Relaxed structures from a DFT study of As on N's site in Al7BN8 (Cm)

They can include metastable forms and reference structures, such as a clean host or a free molecule. Learned potentials proposed many of the starting structures, and made any amorphous part.

A periodic cell (Al42AsB6N47, charge +4, net moment 2 μB), relaxed in HSE06:
96
Lattice="9.7657 0 0.0055 4.8829 -9.1373 0.0027 -0.0177 0 -10.5579" pbc="T T T"
Al 9.696 -6.086 -10.547
N 12.921 -6.123 -10.471
N 8.015 -3.08 -10.536
N 3.077 -0.011 -10.516
Al 4.94 -0.015 -10.538
Al 12.155 -7.719 -9.928
Al 7.312 -7.662 -9.691
N 10.3 -7.587 -9.651
Al 7.325 -1.59 -9.715
N 5.415 -7.6 -9.65
Al 2.451 -4.614 -9.636
Al 7.351 -4.551 -9.645
N 10.35 -4.609 -9.599
N 5.451 -4.545 -9.607
N 5.465 -1.552 -9.644
Al 2.498 -1.508 -9.638
N 10.372 -1.505 -9.649
Al 4.31 -6.907 -8.278
N 12.567 -7.842 -8.085
Al 9.67 -1.799 -8.011
Al 10.68 -7.54 -7.86
Al 5.05 -1.507 -7.863
Al 9.78 -4.578 -7.845
N 7.878 -4.517 -7.79
Al 4.997 -4.442 -7.824
N 7.848 -1.782 -7.817
N 7.477 -8.014 -7.669
N 3.044 -4.705 -7.726
N 3.13 -1.414 -7.74
As 5.746 -8.651 -7.341
N 10.412 -9.113 -6.96
N 5.423 -6.071 -7.041
Al 7.286 -6.111 -6.961
B 7.321 -3.088 -6.953
N 10.43 -3.052 -6.988
N 5.722 -3.011 -6.957
Al 7.41 -0.17 -6.983
N 10.655 -5.952 -6.902
Al 2.501 -2.999 -6.924
B 3.046 -0.147 -6.9
B 12.109 -5.633 -6.692
N 12.726 -6.014 -5.373
N 7.867 -3.062 -5.412
N 3.068 -0.053 -5.391
N 12.86 -9.136 -5.251
Al 4.86 -6.064 -5.267
N 7.979 -6.12 -5.282
Al 9.757 -3.047 -5.256
Al 9.857 -9.134 -5.206
Al 9.841 -6.078 -5.194
N 3.123 -3.051 -5.22
Al 5 -3.039 -5.215
Al 4.892 -9.134 -4.993
N 5.505 -7.563 -4.357
N 5.499 -4.593 -4.365
Al 7.375 -4.613 -4.357
Al 7.399 -7.594 -4.346
N 10.37 -7.611 -4.328
Al 12.226 -7.615 -4.344
Al 2.465 -4.484 -4.266
N 10.358 -4.534 -4.325
Al 2.522 -1.575 -4.312
N 10.401 -1.552 -4.341
N 5.501 -1.51 -4.324
Al 7.361 -1.533 -4.346
Al 4.951 -7.613 -2.559
Al 4.964 -4.542 -2.591
N 12.807 -7.729 -2.53
Al 9.848 -7.608 -2.54
N 7.925 -7.494 -2.512
N 7.921 -4.735 -2.517
Al 9.832 -4.596 -2.549
N 3.048 -4.428 -2.47
N 3.04 -1.67 -2.482
Al 4.958 -1.546 -2.546
Al 9.845 -1.538 -2.542
N 7.927 -1.424 -2.543
N 5.727 -6.082 -1.785
B 7.342 -6.098 -1.761
B 7.334 -0.077 -1.757
N 5.542 -9.135 -1.724
N 10.438 -6.095 -1.674
Al 12.276 -6.079 -1.69
N 5.552 -3.059 -1.697
Al 7.387 -3.079 -1.708
N 10.605 -3.061 -1.728
B 2.456 -3.049 -1.7
Al 2.495 -0.01 -1.704
N 5.704 -0.013 -1.726
N 7.861 -0.094 -0.242
N 7.821 -6.106 -0.103
Al 5.067 -6.033 -0.079
N 2.967 -3.064 -0.08
Al 4.859 -3.052 -0.004
Al 9.907 -3.084 -0.004
Al 9.74 -0.01 -0.024

A periodic cell (Al42AsB6N47, charge +5, net moment 1 μB), relaxed in DD-RSH-CAM with forces of up to 0.32 eV/Å left:
96
Lattice="9.7657 0 0.0055 4.8829 -9.1373 0.0027 -0.0177 0 -10.5579" pbc="T T T"
Al 9.794 -9.125 -10.488
Al 4.966 -6.044 -10.536
N 5.477 -7.623 -9.718
Al 7.353 -7.629 -9.7
N 10.317 -7.562 -9.655
Al 2.494 -4.579 -9.665
N 10.384 -4.572 -9.653
Al 2.484 -1.493 -9.692
N 5.469 -1.53 -9.671
Al 7.314 -1.518 -9.707
N 10.359 -1.461 -9.732
Al 12.181 -7.506 -9.639
N 5.485 -4.525 -9.635
Al 7.359 -4.442 -9.612
Al 4.805 -7.573 -7.999
Al 9.679 -1.571 -8.026
Al 9.92 -7.591 -7.864
Al 4.937 -4.618 -7.868
Al 9.841 -4.523 -7.894
Al 5.076 -1.561 -7.884
N 3.106 -1.362 -7.861
N 7.961 -7.815 -7.836
N 12.718 -7.436 -7.803
N 3.023 -4.695 -7.813
N 7.917 -4.456 -7.814
N 7.831 -1.683 -7.836
N 10.432 -2.945 -7.074
B 3.016 -0.041 -7.136
Al 12.325 -9.134 -7.027
N 5.526 -6.202 -7.023
Al 7.372 -6.116 -7.028
N 10.58 -6.035 -7.028
B 12.184 -6.026 -7.024
N 5.71 -3.109 -7.025
B 7.315 -3.131 -7.027
Al 2.514 -3.027 -7.029
N 5.608 -0.004 -7.016
N 3.077 -0.068 -5.61
N 7.873 -3.103 -5.492
As 5.116 -9.127 -5.445
N 12.722 -6.08 -5.411
Al 9.762 -3.056 -5.373
Al 4.848 -6.099 -5.304
N 8.003 -6.1 -5.302
Al 9.871 -6.04 -5.304
N 3.162 -3.081 -5.316
Al 5.026 -3.098 -5.289
Al 4.977 -0.037 -5.318
N 12.989 -9.119 -5.099
Al 7.549 -7.7 -4.608
Al 2.634 -1.579 -4.47
Al 7.383 -1.646 -4.463
N 10.493 -1.492 -4.481
N 10.287 -7.627 -4.415
Al 12.106 -7.533 -4.418
N 5.515 -4.641 -4.372
Al 7.382 -4.632 -4.381
Al 2.496 -4.522 -4.386
N 10.362 -4.501 -4.374
N 5.527 -1.523 -4.373
N 5.47 -7.659 -4.328
Al 13.726 -9.006 -3.029
N 7.865 -7.918 -2.802
N 8.258 -1.644 -2.813
Al 10.147 -1.799 -2.661
Al 9.73 -7.626 -2.63
Al 6.061 -7.475 -2.556
Al 9.848 -4.629 -2.591
Al 4.971 -4.51 -2.612
N 3.034 -1.799 -2.585
Al 4.973 -1.549 -2.596
N 12.546 -7.78 -2.501
N 7.941 -4.672 -2.467
N 3.077 -4.489 -2.541
N 0.604 -0.021 -1.881
N 10.379 -6.146 -1.753
N 10.49 -9.105 -1.691
Al 12.233 -6.06 -1.707
N 5.844 -5.917 -1.663
B 2.529 -3.173 -1.722
N 10.699 -3.194 -1.711
N 5.612 -3.009 -1.749
Al 7.457 -2.956 -1.748
Al 2.562 -0.243 -1.749
B 11.899 -8.74 -1.466
B 7.297 -5.571 -1.444
N 12.662 -9.046 -0.181
N 3.025 -3.051 -0.155
Al 14.607 -9.103 -0.074
N 7.88 -5.981 -0.118
N 7.96 -9.127 -0.033
N 12.889 -6.076 -0.002
Al 9.776 -6.049 -0.015
Al 9.913 -3.056 -0.003
Al 4.911 -3.037 -0.026
N 8.037 -2.982 -0.01

A periodic cell (Al42AsB6N47, charge +3, net moment 1 μB), relaxed in DD-RSH-CAM with forces of up to 0.14 eV/Å left:
96
Lattice="9.7657 0 0.0055 4.8829 -9.1373 0.0027 -0.0177 0 -10.5579" pbc="T T T"
N 12.909 -6.066 -10.535
N 8.01 -3.058 -10.539
N 3.096 -0.004 -10.511
Al 4.968 -0.008 -10.534
Al 7.339 -1.465 -9.918
N 10.371 -7.602 -9.65
Al 12.226 -7.563 -9.72
Al 2.469 -4.588 -9.652
N 5.469 -1.562 -9.664
N 10.292 -1.571 -9.734
Al 2.392 -1.48 -9.699
N 5.506 -7.636 -9.647
Al 7.405 -7.638 -9.63
N 10.343 -4.616 -9.623
N 5.476 -4.535 -9.606
Al 7.347 -4.529 -9.635
Al 9.406 -1.955 -8.142
N 7.721 -1.327 -8.089
Al 4.8 -7.301 -8.014
Al 9.964 -7.631 -7.863
Al 5.845 -1.589 -7.874
N 12.753 -7.353 -7.822
Al 9.85 -4.675 -7.844
N 3.014 -4.609 -7.799
Al 4.914 -4.538 -7.85
N 8.063 -7.702 -7.743
N 7.909 -4.481 -7.724
N 2.554 -1.091 -7.652
As 0.892 -0.298 -7.204
Al 12.339 -8.976 -6.993
N 5.549 -6.055 -6.986
N 10.618 -6.112 -6.973
B 12.206 -6.035 -6.961
N 10.316 -3.121 -7.034
Al 2.387 -3.019 -6.963
N 5.589 -0.018 -6.969
B 7.88 -8.965 -6.886
Al 7.389 -6.146 -6.925
N 5.791 -3.171 -6.914
B 7.251 -3.512 -6.723
N 8.007 -9.077 -5.362
N 12.761 -6.069 -5.407
N 7.86 -3.133 -5.385
Al 4.884 -6.085 -5.261
Al 9.76 -3.08 -5.28
N 3.11 -3.014 -5.288
N 12.878 -9.132 -5.246
N 8.017 -6.096 -5.219
Al 9.898 -6.097 -5.23
Al 4.976 -3.055 -5.211
Al 5.005 0 -5.224
Al 4.898 -9.12 -4.939
Al 2.499 -4.519 -4.364
N 10.392 -4.548 -4.363
N 10.403 -1.573 -4.354
Al 2.536 -1.534 -4.356
Al 7.362 -1.527 -4.361
N 5.532 -7.563 -4.316
Al 7.424 -7.567 -4.306
N 10.406 -7.621 -4.327
Al 12.255 -7.6 -4.346
Al 7.36 -4.66 -4.28
N 5.486 -4.598 -4.334
N 5.51 -1.527 -4.34
Al 9.858 -7.599 -2.553
Al 9.858 -4.605 -2.592
Al 4.956 -4.545 -2.56
Al 4.974 -1.534 -2.556
N 12.825 -7.716 -2.541
Al 4.977 -7.592 -2.532
N 7.941 -7.477 -2.478
N 7.94 -4.722 -2.487
N 3.048 -4.417 -2.524
N 3.052 -1.642 -2.52
Al 9.855 -1.541 -2.547
N 7.943 -1.418 -2.548
B 12.231 -9.078 -1.754
N 10.616 -3.074 -1.777
Al 7.395 -9.132 -1.697
N 10.6 -9.132 -1.731
N 5.734 -6.072 -1.724
B 7.356 -6.093 -1.696
N 10.447 -6.09 -1.702
Al 12.279 -6.066 -1.704
Al 7.388 -3.072 -1.717
B 2.462 -3.049 -1.749
N 5.553 -3.045 -1.697
N 0.676 -0.001 -1.738
N 12.764 -9.065 -0.24
N 7.868 -6.088 -0.082
Al 9.907 -3.122 -0.068
N 2.962 -3.035 -0.107
Al 5.036 -6.055 -0.005
Al 9.761 -6.103 -0.006
Al 4.854 -3.05 0.003
Al 9.761 -0.003 -0.031

A periodic cell (Al42AsB6N47, charge +1, net moment 1 μB), relaxed in DD-RSH-CAM:
96
Lattice="9.7657 0 0.0055 4.8829 -9.1373 0.0027 -0.0177 0 -10.5579" pbc="T T T"
Al 5.018 -6.06 -10.551
N 12.906 -6.093 -10.533
N 8.018 -3.063 -10.545
N 3.104 -0.005 -10.524
Al 4.983 -0.006 -10.547
Al 9.751 -0.016 -10.529
N 10.362 -7.596 -9.665
Al 12.212 -7.585 -9.697
N 5.482 -1.552 -9.672
Al 7.331 -1.57 -9.705
N 10.374 -1.564 -9.691
N 5.487 -7.622 -9.612
Al 7.396 -7.646 -9.624
Al 2.487 -4.606 -9.65
N 10.371 -4.617 -9.636
N 5.487 -4.531 -9.625
Al 7.371 -4.541 -9.644
Al 2.506 -1.512 -9.641
Al 4.717 -7.253 -7.97
Al 9.635 -1.855 -8.03
Al 9.938 -7.622 -7.863
Al 9.835 -4.629 -7.858
Al 5.059 -1.52 -7.87
N 8.047 -7.731 -7.798
N 12.68 -7.434 -7.822
N 3.036 -4.688 -7.805
Al 4.954 -4.499 -7.85
N 7.92 -4.459 -7.803
N 7.81 -1.719 -7.836
N 3.178 -1.418 -7.809
As 0.816 -0.023 -7.079
Al 7.389 -6.105 -6.985
N 10.589 -6.091 -6.982
B 12.173 -6.061 -6.978
N 5.541 -6 -6.985
B 7.3 -3.068 -6.992
N 10.426 -3.123 -7.007
Al 2.508 -3.034 -6.994
N 5.711 -3.04 -6.982
B 2.824 -0.01 -7.017
N 5.596 -0.002 -6.989
Al 7.433 -0.011 -6.982
N 7.978 -9.135 -5.39
N 12.742 -6.085 -5.398
N 7.863 -3.043 -5.404
Al 9.85 -9.134 -5.253
Al 4.876 -6.074 -5.264
N 7.995 -6.094 -5.255
N 3.113 -3.037 -5.261
Al 9.758 -3.037 -5.288
N 12.791 -9.129 -5.192
Al 9.869 -6.08 -5.244
Al 4.99 -3.044 -5.244
Al 14.576 -9.083 -4.913
Al 7.397 -7.588 -4.359
N 5.49 -4.583 -4.351
Al 7.369 -4.602 -4.367
Al 2.483 -4.525 -4.37
N 10.37 -4.532 -4.364
Al 2.519 -1.537 -4.371
N 10.363 -7.609 -4.333
Al 12.212 -7.601 -4.332
N 5.499 -7.542 -4.278
N 5.487 -1.516 -4.335
Al 7.341 -1.526 -4.338
N 10.382 -1.533 -4.334
Al 9.835 -7.601 -2.56
Al 9.839 -4.594 -2.594
Al 4.959 -4.547 -2.581
Al 4.953 -1.537 -2.566
N 12.809 -7.739 -2.504
Al 4.963 -7.592 -2.506
N 7.92 -7.489 -2.506
N 7.924 -4.707 -2.522
N 3.043 -4.438 -2.526
N 3.035 -1.649 -2.517
Al 9.851 -1.53 -2.531
N 7.933 -1.4 -2.511
N 10.608 -3.071 -1.759
N 5.541 -9.133 -1.694
N 5.724 -6.066 -1.719
B 7.347 -6.091 -1.716
N 10.433 -6.089 -1.713
Al 12.269 -6.079 -1.698
B 2.465 -3.055 -1.733
Al 7.387 -3.061 -1.706
N 5.551 -3.046 -1.715
Al 2.498 -0.001 -1.693
N 5.714 0 -1.737
B 7.34 0 -1.72
N 7.864 -6.097 -0.117
N 2.987 -3.059 -0.131
N 7.874 -0.005 -0.121
Al 9.758 -6.099 -0.009
Al 4.877 -3.051 -0.012
Al 9.916 -3.1 -0.031

A periodic cell (Al42AsB6N47, charge -1, net moment 1 μB), relaxed in DD-RSH-CAM with forces of up to 0.14 eV/Å left:
96
Lattice="9.7657 0 0.0055 4.8829 -9.1373 0.0027 -0.0177 0 -10.5579" pbc="T T T"
N 7.978 -9.134 -10.509
N 8.003 -3.069 -10.535
Al -0.012 0 -10.526
Al 4.974 -0.009 -10.541
N 5.485 -7.569 -9.694
N 10.367 -7.597 -9.677
Al 12.224 -7.572 -9.727
Al 2.486 -4.594 -9.682
N 5.481 -1.55 -9.659
Al 7.335 -1.576 -9.677
N 10.362 -1.562 -9.681
Al 7.376 -7.632 -9.624
N 10.367 -4.616 -9.642
N 5.486 -4.524 -9.636
Al 7.366 -4.549 -9.641
Al 2.489 -1.495 -9.614
Al 4.768 -7.32 -8.003
Al 9.655 -1.812 -7.989
Al 9.936 -7.625 -7.873
N 12.692 -7.421 -7.873
N 3.033 -4.664 -7.85
Al 9.832 -4.627 -7.863
Al 4.945 -4.513 -7.859
Al 5.05 -1.513 -7.857
N 8.051 -7.725 -7.801
N 7.917 -4.464 -7.804
N 7.813 -1.726 -7.817
N 3.168 -1.412 -7.791
As 5.652 -9.127 -7.024
N 10.497 -9.134 -6.988
Al 12.348 -9.119 -6.964
Al 7.382 -6.111 -6.983
N 10.579 -6.096 -7.009
B 12.189 -6.074 -7.032
N 5.538 -6.004 -7.001
B 7.302 -3.06 -6.988
N 10.422 -3.135 -7.003
Al 2.504 -3.043 -6.986
N 5.705 -3.043 -6.985
B 2.784 -0.004 -6.996
N 12.736 -6.09 -5.531
N 7.868 -3.043 -5.4
N 3.119 -0.004 -5.38
Al 4.855 -6.103 -5.267
N 8 -6.101 -5.253
Al 9.887 -6.091 -5.253
Al 9.774 -3.041 -5.273
Al 9.873 -9.131 -5.247
N 12.784 -9.11 -5.158
N 3.106 -3.062 -5.246
Al 4.982 -3.05 -5.246
Al 9.723 0.001 -4.943
Al 7.391 -7.602 -4.357
N 5.493 -4.587 -4.367
Al 7.369 -4.606 -4.369
N 10.38 -4.549 -4.364
Al 2.505 -1.55 -4.359
N 5.499 -7.568 -4.27
N 10.385 -7.609 -4.33
Al 12.262 -7.536 -4.284
Al 2.515 -4.602 -4.337
N 10.374 -1.577 -4.265
N 5.491 -1.527 -4.331
Al 7.348 -1.515 -4.324
Al 9.852 -7.607 -2.563
Al 4.919 -4.564 -2.601
Al 9.858 -4.588 -2.593
Al 4.943 -1.543 -2.563
Al 4.923 -7.586 -2.516
N 7.93 -7.482 -2.502
N 7.933 -4.709 -2.523
N 3.019 -4.304 -2.466
N 3.034 -1.609 -2.508
Al 9.84 -1.534 -2.503
N 7.923 -1.44 -2.491
N 12.783 -7.872 -2.425
Al 12.3 -6.078 -1.809
N 5.536 -9.127 -1.687
Al 7.373 -9.118 -1.685
N 5.736 -6.058 -1.737
B 7.351 -6.087 -1.726
N 10.445 -6.09 -1.724
N 5.541 -3.06 -1.719
Al 7.376 -3.08 -1.702
N 10.591 -3.063 -1.726
B 2.463 -3.02 -1.713
N 5.695 -0.023 -1.722
B 7.345 -0.033 -1.698
N 7.88 -6.089 -0.119
N 2.985 -3.021 -0.105
N 7.874 -0.029 -0.088
Al 9.772 -6.098 -0.022
N 12.908 -6.074 -0.033
Al 5.019 -6.04 -0.028
Al 9.9 -3.093 -0.012
Al 4.872 -3.042 -0.011

A periodic cell (Al42AsB6N47, charge +4, net moment 2 μB), relaxed in DD-RSH-CAM with forces of up to 0.11 eV/Å left:
96
Lattice="9.7657 0 0.0055 4.8829 -9.1373 0.0027 -0.0177 0 -10.5579" pbc="T T T"
Al 9.7 -6.09 -10.548
N 12.919 -6.123 -10.472
N 8.012 -3.081 -10.535
N 3.076 -0.011 -10.516
Al 4.941 -0.014 -10.536
Al 12.16 -7.721 -9.927
Al 7.307 -7.663 -9.697
N 5.412 -7.6 -9.651
N 10.311 -7.589 -9.654
Al 7.323 -1.592 -9.717
N 10.37 -1.512 -9.651
Al 2.45 -4.614 -9.638
Al 7.351 -4.554 -9.645
N 10.349 -4.61 -9.6
N 5.452 -4.546 -9.606
N 5.465 -1.552 -9.644
Al 2.495 -1.507 -9.641
Al 4.312 -6.913 -8.274
N 12.571 -7.842 -8.088
Al 9.666 -1.81 -8.017
Al 10.693 -7.542 -7.863
Al 5.055 -1.507 -7.864
Al 9.785 -4.582 -7.844
N 7.881 -4.519 -7.791
Al 4.998 -4.443 -7.824
N 7.85 -1.78 -7.818
N 7.469 -8.018 -7.666
N 3.044 -4.701 -7.724
N 3.135 -1.412 -7.738
As 5.752 -8.647 -7.344
N 10.421 -9.114 -6.962
N 5.423 -6.07 -7.04
Al 7.285 -6.106 -6.956
B 7.32 -3.085 -6.951
N 10.429 -3.053 -6.989
N 5.721 -3.012 -6.958
Al 7.415 -0.169 -6.985
N 10.659 -5.956 -6.902
Al 2.5 -2.993 -6.922
B 3.049 -0.147 -6.899
B 12.11 -5.629 -6.688
N 12.727 -6.008 -5.37
N 7.868 -3.061 -5.409
N 3.076 -0.053 -5.392
Al 4.858 -6.062 -5.266
N 7.978 -6.118 -5.281
Al 9.757 -3.046 -5.257
Al 9.863 -9.134 -5.208
N 12.857 -9.136 -5.249
Al 9.843 -6.078 -5.195
N 3.12 -3.048 -5.219
Al 4.998 -3.038 -5.216
Al 4.884 -9.132 -4.982
N 5.503 -7.563 -4.354
N 5.497 -4.591 -4.365
Al 7.372 -4.612 -4.358
Al 7.397 -7.592 -4.348
N 10.37 -7.61 -4.328
Al 12.224 -7.614 -4.344
Al 2.462 -4.479 -4.266
N 10.356 -4.533 -4.326
Al 2.519 -1.573 -4.315
N 5.501 -1.511 -4.324
Al 7.357 -1.532 -4.345
N 10.398 -1.549 -4.34
Al 4.952 -7.611 -2.555
Al 9.831 -4.598 -2.551
Al 4.963 -4.541 -2.59
N 12.809 -7.725 -2.532
Al 9.847 -7.608 -2.541
N 7.923 -7.496 -2.515
N 7.919 -4.732 -2.519
N 3.047 -4.429 -2.473
N 3.039 -1.667 -2.485
Al 4.958 -1.547 -2.548
Al 9.846 -1.538 -2.54
N 7.927 -1.427 -2.543
N 5.725 -6.08 -1.781
B 7.341 -6.097 -1.761
B 7.333 -0.079 -1.754
N 5.542 -9.135 -1.724
N 10.436 -6.096 -1.677
Al 12.273 -6.078 -1.69
N 5.55 -3.058 -1.698
Al 7.384 -3.079 -1.705
N 10.603 -3.062 -1.728
B 2.454 -3.049 -1.701
Al 2.494 -0.01 -1.703
N 5.702 -0.014 -1.726
N 7.862 -0.094 -0.241
N 7.825 -6.109 -0.1
Al 5.062 -6.032 -0.078
N 2.97 -3.063 -0.078
Al 4.861 -3.052 -0.004
Al 9.905 -3.089 -0.007
Al 9.74 -0.015 -0.025

A periodic cell (Al42AsB6N47, charge +1, net moment 1 μB), relaxed in HSE06:
96
Lattice="9.7657 0 0.0055 4.8829 -9.1373 0.0027 -0.0177 0 -10.5579" pbc="T T T"
Al 4.868 -9.121 -10.532
N 7.988 -9.132 -10.522
Al 9.866 -9.131 -10.545
N 12.904 -6.075 -10.543
Al 9.903 -3.075 -10.546
N 8.026 -3.043 -10.536
N 5.493 -7.575 -9.694
N 10.364 -7.583 -9.668
Al 12.215 -7.567 -9.701
Al 7.33 -1.553 -9.699
N 5.477 -1.541 -9.667
Al 7.39 -7.626 -9.637
Al 2.489 -4.598 -9.646
N 10.37 -4.606 -9.622
N 5.488 -4.519 -9.638
Al 7.372 -4.531 -9.646
Al 2.515 -1.492 -9.625
N 10.372 -1.511 -9.608
Al 4.754 -7.286 -8.031
Al 9.602 -1.879 -7.965
Al 9.939 -7.617 -7.867
Al 4.95 -4.509 -7.86
Al 5.054 -1.514 -7.864
N 8.055 -7.723 -7.805
N 12.692 -7.419 -7.832
N 3.035 -4.683 -7.804
Al 9.836 -4.636 -7.847
N 7.919 -4.447 -7.8
N 7.795 -1.705 -7.823
N 3.161 -1.406 -7.799
As 5.698 -9.112 -7.076
B 7.698 -9.129 -7.015
N 10.479 -9.134 -6.986
Al 12.318 -9.127 -6.982
Al 7.392 -6.105 -6.992
N 10.595 -6.094 -6.98
B 12.183 -6.071 -6.99
N 5.544 -6.015 -7.008
B 7.291 -3.078 -6.982
N 10.425 -3.135 -6.98
Al 2.507 -3.033 -6.988
N 5.707 -3.045 -6.986
N 12.744 -6.096 -5.403
N 7.858 -3.054 -5.403
N 3.09 -0.004 -5.396
Al 4.875 -6.101 -5.291
N 7.998 -6.1 -5.259
Al 9.759 -3.063 -5.261
N 3.114 -3.044 -5.258
Al 4.966 -0.003 -5.257
Al 9.874 -6.093 -5.241
Al 4.987 -3.057 -5.247
N 7.91 -0.009 -5.197
Al 9.698 -0.054 -4.923
Al 7.404 -7.602 -4.368
N 5.487 -4.605 -4.366
Al 7.367 -4.613 -4.366
Al 2.488 -4.537 -4.369
Al 2.515 -1.549 -4.361
N 5.5 -7.602 -4.338
N 10.369 -7.622 -4.332
Al 12.224 -7.612 -4.335
N 10.374 -4.553 -4.347
N 10.383 -1.596 -4.277
N 5.479 -1.527 -4.335
Al 7.331 -1.537 -4.334
Al 9.835 -7.601 -2.562
Al 9.841 -4.589 -2.577
Al 4.956 -4.543 -2.596
Al 4.95 -1.534 -2.562
N 12.814 -7.741 -2.507
Al 4.966 -7.608 -2.535
N 7.918 -7.487 -2.512
N 7.925 -4.704 -2.522
N 3.042 -4.429 -2.523
N 3.036 -1.652 -2.507
Al 9.844 -1.544 -2.504
N 7.926 -1.398 -2.505
N 5.727 -6.065 -1.763
N 10.599 -9.135 -1.734
B 7.348 -6.084 -1.731
N 10.434 -6.09 -1.712
Al 12.271 -6.077 -1.705
Al 7.387 -3.059 -1.701
N 10.608 -3.068 -1.717
B 2.465 -3.048 -1.72
N 5.55 -3.047 -1.715
N 0.658 -0.003 -1.697
Al 2.499 0 -1.695
B 7.341 -0.001 -1.721
N 12.756 -9.133 -0.121
N 7.866 -6.079 -0.13
N 2.978 -3.042 -0.122
Al 9.758 -6.085 -0.009
Al 5.036 -6.037 -0.034
Al 4.873 -3.039 -0.011

A periodic cell (Al42AsB6N47, charge +1, net moment 1 μB), relaxed in DD-RSH-CAM:
96
Lattice="9.7657 0 0.0055 4.8829 -9.1373 0.0027 -0.0177 0 -10.5579" pbc="T T T"
Al 4.868 -9.121 -10.532
N 7.987 -9.132 -10.521
Al 9.865 -9.131 -10.544
N 12.901 -6.074 -10.542
Al 9.901 -3.077 -10.548
N 8.023 -3.044 -10.536
N 5.491 -7.572 -9.694
N 10.365 -7.584 -9.669
Al 12.215 -7.568 -9.702
Al 7.329 -1.553 -9.7
N 5.479 -1.54 -9.668
Al 7.388 -7.626 -9.638
Al 2.488 -4.597 -9.647
N 10.37 -4.605 -9.623
N 5.488 -4.52 -9.639
Al 7.371 -4.532 -9.647
Al 2.514 -1.492 -9.626
N 10.37 -1.514 -9.609
Al 4.753 -7.282 -8.033
Al 9.599 -1.884 -7.968
Al 9.941 -7.617 -7.867
Al 4.952 -4.507 -7.86
Al 5.056 -1.514 -7.866
N 8.06 -7.721 -7.806
N 12.694 -7.42 -7.833
N 3.036 -4.68 -7.806
Al 9.838 -4.637 -7.847
N 7.92 -4.45 -7.802
N 7.796 -1.704 -7.825
N 3.165 -1.408 -7.801
As 5.699 -9.112 -7.076
B 7.706 -9.129 -7.014
N 10.479 -9.134 -6.986
Al 12.316 -9.128 -6.98
Al 7.391 -6.104 -6.992
N 10.594 -6.094 -6.98
B 12.182 -6.071 -6.99
N 5.543 -6.013 -7.01
B 7.29 -3.078 -6.981
N 10.424 -3.136 -6.982
Al 2.506 -3.033 -6.987
N 5.706 -3.043 -6.985
N 12.746 -6.096 -5.401
N 7.859 -3.054 -5.4
N 3.096 -0.004 -5.393
Al 4.875 -6.1 -5.291
N 7.996 -6.1 -5.258
Al 9.759 -3.062 -5.261
N 3.112 -3.044 -5.258
Al 4.967 -0.003 -5.256
Al 9.873 -6.093 -5.241
Al 4.986 -3.056 -5.247
N 7.908 -0.009 -5.195
Al 9.693 -0.054 -4.916
Al 7.403 -7.602 -4.368
N 5.486 -4.604 -4.366
Al 7.365 -4.614 -4.367
Al 2.486 -4.536 -4.37
Al 2.514 -1.55 -4.361
N 5.499 -7.603 -4.337
N 10.37 -7.62 -4.333
Al 12.223 -7.612 -4.335
N 10.373 -4.554 -4.349
N 10.381 -1.594 -4.276
N 5.48 -1.527 -4.335
Al 7.33 -1.537 -4.334
Al 9.836 -7.6 -2.563
Al 9.842 -4.59 -2.579
Al 4.957 -4.543 -2.596
Al 4.951 -1.535 -2.563
N 12.814 -7.739 -2.508
Al 4.968 -7.607 -2.534
N 7.919 -7.489 -2.514
N 7.925 -4.701 -2.524
N 3.042 -4.432 -2.524
N 3.036 -1.65 -2.509
Al 9.846 -1.545 -2.503
N 7.927 -1.4 -2.506
N 5.725 -6.064 -1.761
N 10.596 -9.135 -1.734
B 7.348 -6.084 -1.73
N 10.434 -6.09 -1.712
Al 12.27 -6.077 -1.703
Al 7.386 -3.06 -1.701
N 10.607 -3.069 -1.716
B 2.464 -3.048 -1.719
N 5.55 -3.047 -1.716
N 0.658 -0.003 -1.697
Al 2.498 0 -1.693
B 7.34 -0.002 -1.72
N 12.757 -9.134 -0.118
N 7.87 -6.08 -0.128
N 2.982 -3.042 -0.12
Al 9.76 -6.086 -0.009
Al 5.033 -6.036 -0.034
Al 4.875 -3.038 -0.012
